Calculated properties

1. Ag₈As in I4/mmm, (100) facet, 17.3 Å slab: r2SCAN mean distance to the closest neighbouring atom 2.825 angstrom, z_max − z_min of the slab's atomic positions 15.87 angstrom, smallest interatomic separation 2.692 angstrom
2. Cs₂TiSb₂ in Ibam, Csᵢ (q = 0) defect, relative to the pure elements, supercell of 30 atoms: TM (remark: doubtful: it includes the strain energy of another functional's geometry) formation energy E_f -0.07 eV
3. Sn₄GeSSe₉ in P1, Seᵢ (q = 0) defect, relative to the pure elements, supercell of 30 atoms: HSE06+D3(BJ) (remark: doubtful: it includes the strain energy of another functional's geometry) formation energy E_f 1.39 eV
4. Sr₈PtBi₅ in I4̄, V_Sr (q = 0) defect (9-fold site), relative to the pure elements, supercell of 28 atoms: HSE06 (remark: doubtful: it includes the strain energy of another functional's geometry) formation energy E_f 2.32 eV
5. ZrPd2Zn2 in P4/mbm, (101) surface, 10.6 Å film: r2SCAN+SOC (remark: doubtful: it includes the strain energy of another functional's geometry) surface energy γ 1.56 J m⁻²
6. Rh₅Sn₃ in Cmmm: HSE06 density of states within about 0.4 eV of the Fermi energy 0.348 states/eV per atom
7. LaPb in I41/amd, (001) surface, 16.6 Å film: HSE12 density of states within about 0.2 eV of the Fermi energy 0.540 states/eV per atom
8. Sr₂NiCu₃Si₂ in P3m1: WC density of states within about 0.2 eV of the Fermi energy 0.387 states/eV per atom
9. MoNi₂Si₃ in R3m, (112̄0) facet, 7.5 Å slab: r2SCAN calculated Eg 0.00 eV
10. PtAu₃, (112̄0)-oriented slab, roughly 7 Å in thickness, a {110} face of the cubic parent, outermost gold substituted with palladium: PBEsol+DMFT maximum long-time d-shell magnetic moment in the paramagnetic phase 0.077 μB, largest equal-time local magnetic moment of any d shell 0.646 μB, effective mass enhancement 1.041
11. YPt2Cu2 in I4/mmm, (100) surface, 3.7 Å film: r2SCAN+SOC (remark: doubtful) density of states within about 0.2 eV of the Fermi energy 0.537 states/eV per atom
12. Ta₅W₂VC₈ in Cm, v_W (q = 0) defect (site 1 of 2), 48-atom supercell: PBEsol (remark: doubtful: the average over energy may be far from the value at the Fermi level itself, and can even change the other way) density of states within about 0.4 eV of the Fermi energy 0.345 states/eV per atom
13. Sc3Si in Pnma, (010) surface, 12.6 Å film: PBEsol density of states within about 0.2 eV of the Fermi energy 1.275 states/eV per atom
14. Sc₂Hf₃N₄ in P3̄m1, (101̄1) facet, 10.8 Å slab: rev-vdW-DF2 (remark: doubtful: it includes the strain energy of another functional's geometry) surface energy γ 2.50 J m⁻²
15. HfTi₂Sb in Cmcm, (001) facet, 7.8 Å slab: r2SCAN+D3(BJ)-ATM surface energy γ 2.10 J m⁻²
16. Mn₂Co₂SiGe in P6̄m2: vdW-DF2 density of states within about 0.2 eV of the Fermi energy 0.837 states/eV per atom, degree of spin polarisation around EF -20.66 %, highest spin moment of any atom 2.105 μB
17. Li₂BaCd₂Ge₂ in R3̄m, In_Ge defect, 1/8 substitution: r2SCAN substitution energy E_sub 0.58 eV
18. CdS in P42/mnm: HISS calculated Eg 2.74 eV; vs measured: CdS (hexagonal, P63mc): band gap 2.42 eV
19. Cd6SSe5 in Cmmm, (100) surface, 8.4 Å film: HSE06 (remark: doubtful) conduction band minimum below the vacuum level 5.19 eV
20. MgZn₄Se₅ in I4̄, (100) facet, 13.5 Å slab: HSE06 conduction band minimum below the vacuum level 4.23 eV
21. Ti₃HfCN₃ in Pm3̄m, Nᵢ (q = 0) defect, relative to the pure elements, supercell of 32 atoms: SevenNet-0 (machine-learned potential) formation energy E_f 1.45 eV
22. Co₅Se₈ in F4̄3m, (001) facet, 4.8 Å slab: r2SCAN E_vac − EF 5.11 eV
23. W₂MoTe₆ in P6̄m2, Nb_Mo defect, 1/4 substitution: r2SCAN (remark: doubtful: it includes the strain energy of another functional's geometry) substitution energy E_sub -0.55 eV
24. ZrScPd₁₆ in C2/m: PET-MAD-S 1.6 (machine-learned potential) ΔEf -0.44 eV per atom
25. PtAg₅ in P6̄m2, Au_Ag defect (site 2 of 3), 1/20 substitution: r2SCAN lattice constant a 2.847 angstrom, length of lattice vector c 14.37 angstrom, average distance from the dopant site to its 12 nearest neighbors 2.884 angstrom, volume change per atom 0.081 %
26. InGa₄P₂Sb₃ in Cm, Si_Ga defect (next to 1 P and 3 Sb), 1/12 substitution: r2SCAN+SOC (remark: doubtful: it includes the strain energy of another functional's geometry) substitution energy E_sub 1.48 eV
27. PuOI in P4/nmm, sheet, 2 layers: LDA highest spin moment of any atom 4.647 μB
28. Zr₃Ir₄ in R3̄: WC density of states within about 0.4 eV of the Fermi energy 0.602 states/eV per atom
29. CsAlH₂ in Cmcm, (100) facet, 11.9 Å slab: vdW-DF3-opt2 (remark: doubtful: it includes the strain energy of another functional's geometry) surface energy γ 0.39 J m⁻²
30. Ti₃Ag₄ in I4/mmm, V_Ag (q = 0) defect (next to 8 Ag and 6 Ti), 35-atom simulation cell, Ag-rich chemical potentials: r2SCAN formation energy E_f 1.23 eV
31. CaLaNi4In2 in Pmm2, neutral Ca vacancy, 32-atom cell: r2SCAN mean radial shift ⟨Δr⟩ of the defect's first neighbours (negative if inward) -0.093 angstrom, maximum host-atom displacement 0.357 angstrom
32. Ta₂VFe₃ in P6₃/mmc, (101̄0) facet, 8.4 Å slab: r2SCAN (remark: doubtful) density of states within about 0.2 eV of the Fermi energy 0.964 states/eV per atom, degree of spin polarisation around EF -0.21 %, highest spin moment of any atom 2.622 μB